Calculated properties

SiCl3F* on Si-terminated NbSi2(10-12)
functional: optB88-vdW//rev-vdW-DF2
remark: the same calculation in rev-vdW-DF2 missed its lab check
binding energy to the surface (negative if bound): -0.50 eV
formation energy (gas-phase reference states: HF, SiH4, HCl, H2): -4.26 eV

O vacancy occupied by a single H atom in amorphous In-Ga-Zn-O (In:Ga:Zn = 2:3:1), n-type limit (E_F at the CBM), references ½O2 and ½H2
functional: DFT (r2SCAN)
remark: a learned potential made the glass; not checked against measurements; some of its traps are shallow in r2SCAN, and may ionise in a larger cell
standard deviation of the site-dependent formation energy for the charge state q = -1: 0.58 eV

InGaZnO4 (amorphous, quench rate = 3 K/ps), Ga atom (bonded to 4 O; to 5 O without the defect; 2.73 Å from the defect) at interstitial H (charge -1; as H on metal; nearest metals In at 1.7 Å, Zn at 2.5 Å, Ga at 2.7 Å, Ga at 2.7 Å and Ga at 3.6 Å)
functional: LAK on r²SCAN geometries
remark: such values missed their lab check; a learned potential made the glass; usually not the lowest form at this charge; includes a lasting rearrangement of the glass; the sign means little, as η is near 1
C_Q(⁷¹Ga): 11.4 MHz

the gas-phase dissociation CF3Br → CF2Br + F
functional: ωB97M-V//ωB97X-D3(BJ)
remark: not checked against measurements
BDE(0 K): 5.25 eV

wurtzite AlN (P63mc), Be on Al's site next to a vacancy of Al, net spin 0 μB at charge -2 and 1 μB at charge -3
functional: DD-r²SCAN
remark: the spin is unsure; may be a broken-symmetry spin state; the pair isn't bound at some charges; such values missed their lab check
spectral width of the emission at T = 0 K (e⁻ capture, initial q = -2): 0.58 eV
luminescence band width at 0 K for capture of a hole by the defect with charge -3: 0.54 eV

epitaxial Ru film lattice-matched in plane to fcc Co(110)
functional: r²SCAN+rVV10
remark: this method missed its lab check on wetting
differential formation energy per atom of monolayer 1, unstrained bulk metal reference (wetting if negative): 0.58 eV
formation energy per atom of monolayer 2 relative to the unstrained bulk metal: 0.45 eV
formation energy per atom of monolayer 3 relative to the unstrained bulk metal: 0.68 eV
Δγ = (E_ML/sub − E_sub − N E_bulk)/A: 1.07 J m⁻²
−E_ads per atom for the first monolayer, relative to free atoms (positive = bound): 6.09 eV
subsurface burial energy of the first monolayer, per atom (negative if burial is favored): 0.04 eV

bare W(110) versus amorphous Si3N4 with 4.3 NH2 and 4.3 NH per nm², initial uptake of MoOF4 after the inhibitor bis(dimethylamino)dimethylsilane (100 Pa; a full layer wherever it stays), precursor at 10 Pa
functional: transition-state theory on r²SCAN+rVV10 (no better than guessing on published processes)
remark: this method missed its lab check on sticking probabilities; first steps on ideal surfaces, not a film's selectivity; one patch of a glass that a learned potential made; the slab has a lower form; this approach missed its lab check on selectivity; uptake on W(110) is rough
log10 of the uptake rate ratio of W(110) to Si3N4 at 250 °C: 0.0
log10 of the uptake rate ratio of W(110) to Si3N4 at 400 °C: 0.0

CHCHCHCHCH/NiSi(010) (Ni/Si-terminated, axis convention b < a < c)
functional: rev-vdW-DF2
remark: the surface itself rearranges
minimum adsorbate–surface C–Si distance: 1.90 Å
minimum adsorbate–surface C–Ni distance: 2.06 Å
longest carbon-carbon bond length in the adsorbate: 1.51 Å

quartz (SiO2) (P3_221), hydrogen in an interstitial position complexed with the silicon vacancy (H(i)–V(Si)), charge +1, spin 1, about C1 symmetry, nucleus: O with 1 O at 1.21 Å, part of the defect, 1.21 Å from the atom with the most spin
functional: DD-PBE0 on HSE06 geometries
isotropic ¹⁷O hyperfine constant A_iso: -50.9 MHz
anisotropic part b of the ¹⁷O hyperfine interaction (A∥ = a_iso + 2b): 46.0 MHz
¹⁷O nuclear quadrupole coupling e²Qq/h: -8.73 MHz
∫(ρ↑ − ρ↓) dV over the atom's Voronoi cell: 0.960 electrons

SiC (P63mc), slip by 1/3[2-1-10] on (0001), 4H polytype, in the shuffle set, with 2×10²⁰ free electrons per cm³
functional: HSE06 on r²SCAN geometries
remark: not checked against measurements
γ_us (normal and lateral relaxation): 3989 mJ/m²

the reaction H2* + O* → OH* + H* on Mo(111)
functional: harmonic transition-state theory on RPBE//rev-vdW-DF2
log10 of the forward rate constant in s⁻¹ at 200 °C, per site at unit coverages: 9.8
log10 of the forward rate constant in s⁻¹ at 300 °C, per site at unit coverages: 10.3
log10 of the forward rate constant in s⁻¹ at 400 °C, per site at unit coverages: 10.6
log10 of the reverse rate constant in s⁻¹ at 300 °C, per site at unit coverages: 6.6

H-covered GaN(0001) with a 2×2 N-adatom reconstruction, reaction Ga(CH3)3(g) + H* → Ga(CH3)2* + CH4(g) (exchange with a surface group; the molecule's C atom bonds to the surface group's H atom, and the rest of the molecule stays on the surface) at a surface N adatom, 1.05 nm² surface cell
functional: HSE06-D3(BJ)//r²SCAN+rVV10
remark: not checked against measurements
reaction energy from separated reactants to separated products: -0.98 eV
reaction energy excluding product desorption (separated reactants to adsorbed products): -1.27 eV
energy required to desorb the gaseous product: 0.29 eV